1. FrLi<sub>3</sub>S<sub>2</sub> (P-3m1, trigonal), +2% equibiaxial strain in (10-10): DFT-HSE06 calculated direct gap E<sub>g</sub>,dir 3.654 eV
2. CaSO<sub>4</sub> (I4<sub>1</sub>/amd, tetragonal): DFT-HSE06 calculated energy gap 7.97 eV
3. ordered Cd<sub>0.25</sub>Hg<sub>0.5</sub>Zn<sub>0.25</sub>Te (P3m1, trigonal): DFT-PBEsol elastic tensor component C<sub>44</sub> 12.82 GPa, Poisson's ratio (Hill) 0.343, polycrystalline longitudinal sound velocity 3.013 km/s, S-wave velocity of the polycrystalline material 1.472 km/s, Debye temperature from elastic constants 153.9 K
4. InGaS2Se (Cm), +2.25% biaxial strain in the (001) plane, other dimensions held: r2SCAN+SOC calculated direct gap E<sub>g</sub>,dir 0.907 eV
5. ordered Ga<sub>0.75</sub>Al<sub>0.25</sub>Sb (P-43m, cubic), at p = 4 GPa: DFT-r2SCAN cell volume per atom 27.2 Å^3/atom
6. IrPt4 (I4/m): DFT-r2SCAN (remark: without LO-TO splitting) highest optical phonon frequency at Γ 175 cm⁻¹
7. MgSc<sub>2</sub>C (R-3m, rhombohedral): DFT-HSE06 softest optical mode frequency at q = 0 (negative if unstable) 98.11 cm⁻¹
8. WSn<sub>3</sub>S<sub>6</sub>Te<sub>2</sub> (P3m1, trigonal): rVV10 heat of formation -0.20 eV atom⁻¹
9. Nb<sub>2</sub>Mn (I4/mcm, tetragonal): HISS average DOS within approximately ±0.4 eV of the Fermi level 0.652 states/eV per atom, spin polarisation near the Fermi level 18.40 %, maximum atom-resolved spin moment 3.690 Bohr magnetons
10. B20 PtAl (P2<sub>1</sub>3, cubic), -0.8% equibiaxial strain in (111): EAM (force field) cell volume per atom 15.2 Å^3/atom
11. ordered WZrS<sub>3.5</sub>Se<sub>0.5</sub> (P3m1, trigonal), lattice fixed to that of W<sub>2</sub>Mo<sub>2</sub>S<sub>7</sub>Se: r2SCAN+D3(BJ) nearest-neighbor distance averaged over all atoms 2.455 Å, ⟨d<sub>NN</sub>⟩ (Zr site, 6-fold coordination) 2.522 Å
12. α-KrF<sub>2</sub>: LDA (VWN) calculated direct gap E<sub>g</sub>,dir 3.354 eV
13. Ca<sub>6</sub>ZrS<sub>8</sub> (Fm-3m, cubic): DFT (LDA) cell volume per atom 22.6 Å^3/atom
14. CaBi<sub>2</sub>SO<sub>3</sub> (Cm, monoclinic): DFT (LDA) cell volume per atom 19.8 Å^3/atom
15. ZrScAu2 (P4mm): MACE-MPA-0 (machine-learned potential) (remark: doubtful: the cell and its end members may not have kept one structure) ΔH<sub>mix</sub> relative to ZrAu (P4/nmm) and ScAu (P4/nmm) 27.31 meV/atom
16. CsRbOsO<sub>2</sub>F<sub>4</sub> (Cm, monoclinic), -3% equibiaxial strain in (001): DFT-r2SCAN cell volume per atom 17.3 Å^3/atom